DFT results

Q: What does GGA-PBEsol give for Rb2LiIrCl6 (space group I4/m)?
A: The lowest optical-branch frequency at the BZ center (negative for an imaginary mode) is 18.07 cm^-1.

Task: estimate the BLYP result for Ge1 Lu1 N1 O2 (space group Imma).
Answer: hole effective mass (harmonic mean over directions) 0.711 m0

Q: What does r²SCAN give for SrSn4Se3S2 (space group Immm) (remark: doubtful: the cell and its end members may not have kept one structure)?
A: The ΔH_mix relative to SrSn4Se5 (Immm) and SrSn4S5 (Immm) is -1.149 meV per atom.

Task: estimate the GGA-PBEsol result for ordered Si0.5Ge0.5 (space group P3m1).
Answer: calculated bandgap 0.38 eV
Experiment gives Si0.5Ge0.5 (alloy, amorphous) an optical gap of 1.45 eV (film, hydrogenated a-Si,Ge:H, about 50 at.% Ge, glow discharge, Tauc plot).

Q: What does HSE give for MnFeNi4Cu2N2 (space group I4/mmm) (remark: not the ground state)?
A: The calculated bandgap is 0.00 eV.

Task: estimate the r²SCAN result for rock-salt barium selenide (space group Fm-3m).
Answer: length of lattice vector a 6.645 Å, ρ_calc 4.897 g/cc, average nearest-neighbor distance 3.322 Å and average distance d_avg from Ba to the 6 nearest atoms 3.322 Å
In experiments on BaSe (Fm-3m), a = 6.6 Å and the density is 5.02 g/cm³ (cubic, 298 K).

Q: What does GW (G0W0@PBEsol) give for Bi1 F6 Tl1 (space group R-3m)?
A: The calculated bandgap is 4.99 eV.

Q: What does r2SCAN+SOC give for ordered ZnGeP1.5As0.5 (space group C2) (remark: doubtful)?
A: The electron band mass is 0.23 m0.

Task: estimate the r²SCAN result for magnetite (Fe3O4) (space group Fd-3m) (at 15 GPa) (remark: doubtful: the run may have ended in a false, metastable or unconverged electronic or spin state).
Answer: highest spin magnetic moment among all atomic sites 3.936 μ_B
Experimentally, Fe3O4 (Fd-3m) at ambient pressure has an ordered moment of 3.82 μB (for Fe, A site, polarized neutron diffraction).

Q: What does r²SCAN give for Al1 Ca1 Ni3 Zn1 (space group P2/m) (under uniaxial strain of -1.5% in the [100] direction, other dimensions fixed)?
A: The lowest optical-branch frequency at the BZ center (negative for an imaginary mode) is 124.3 cm^-1.

Q: What does optB86b-vdW give for Au1 Rh1 (space group Fddd)?
A: The magnetization M is 0.39 μB/atom.

Q: What does GGA-PBEsol give for As3 In7 P3 Sb1 (space group R3m)?
A: The ΔE_f is -0.16 eV/atom.